| Crystal | Symmetry | Functional | Result |
|---|---|---|---|
| triclinic AuGaTe2 | P1, #1 | r2SCAN+rVV10 | energy above hull 66 meV/atom; cohesive energy 3.16 eV/atom; density 7.38 g/cm³; formation energy with spin-orbit coupling -0.186 eV/atom |
| cubic ScNbCoRu | F-43m, #216 | r2SCAN | states at the Fermi level per eV per atom of its element (Sc 3d) 0.21; states at the Fermi level per eV per atom of its element (Nb 4d) 0.65; states at the Fermi level per eV per atom of its element (Co 3d) 0.21; states at the Fermi level per eV per atom of its element (Ru 4d) 0.17 |